At the r²SCAN level, PbYCuO₃ (Cmcm) shows a Vzz(Pb) of 23.4 ×10²¹ V/m², an electric field gradient asymmetry η at the lead nucleus of 0.79, a Vzz(Y) of 11.6 ×10²¹ V/m², an electric field gradient asymmetry η at the yttrium nucleus of 0.27, a Vzz(Cu) of -10.8 ×10²¹ V/m² and an electric field gradient asymmetry η at the copper nucleus of 0.12. At the r2SCAN+rVV10 level, BiSb₃Te₆ (R3̄m) shows a Vzz(Bi) of 5.58 ×10²¹ V/m², an electric field gradient asymmetry η at the bismuth nucleus of 0.00, an absolute value of the nuclear quadrupole coupling constant of bismuth of 56.9 MHz, a highest Bi NQR frequency of 9.49 MHz, a Vzz(Sb) of 0.65 ×10²¹ V/m² and an electric field gradient asymmetry η at the antimony nucleus of 0.60. At the r²SCAN level, ScPtSi (P6̄2m) shows a Vzz(Sc) of -0.46 ×10²¹ V/m², an electric field gradient asymmetry η at the scandium nucleus of 0.64, an absolute value of the nuclear quadrupole coupling constant of scandium of 2.46 MHz and a highest Sc NQR frequency of 0.505 MHz. At the r²SCAN level, Ca₃YAl₈ (P3m1) shows a Vzz(Y) of 0.66 ×10²¹ V/m² and an electric field gradient asymmetry η at the yttrium nucleus of 0.00.